| Compound | Case | Functional | Remark | Result |
|---|---|---|---|---|
| amorphous In-Zn mixed oxide with a molar In-to-Zn ratio of 1:2 | Zn atom (bonded to 4 O; 3.95 Å from the defect) at an O vacancy (charge +2; the missing O was bonded to 4 Zn; nearest metals Zn at 2.0 Å, Zn at 2.1 Å, Zn at 2.3 Å, Zn at 2.5 Å and Zn at 3.5 Å) | LAK on r²SCAN geometries | such values missed their lab check; a learned potential made the glass; includes a lasting rearrangement of the glass | ⁶⁷Zn NQCC (C_Q) 22.5 MHz |
| amorphous Ga-Zn mixed oxide with a molar Ga-to-Zn ratio of 1:5 | Zn atom (bonded to 4 O; 3.06 Å from the defect) at interstitial H (charge +1; as a hydroxyl; nearest metals Zn at 2.3 Å, Zn at 2.3 Å, Zn at 2.5 Å, Zn at 2.6 Å and Zn at 2.6 Å) | HSE06 on r²SCAN geometries | such values missed their lab check; a learned potential made the glass | ⁶⁷Zn NQCC (C_Q) 16.2 MHz |
| amorphous In-Zn mixed oxide with a molar In-to-Zn ratio of 1:5 | Zn atom (bonded to 4 O and 1 H; to 4 O without the defect; 2.05 Å from the defect) at interstitial H (charge -1; as H on metal; nearest metals Zn at 1.6 Å, Zn at 1.9 Å, Zn at 2.1 Å, Zn at 3.0 Å and Zn at 3.1 Å) | r²SCAN | such values missed their lab check; a learned potential made the glass; usually not the lowest form at this charge | ⁶⁷Zn NQCC (C_Q) -13.4 MHz; EFG asymmetry parameter η 0.59 |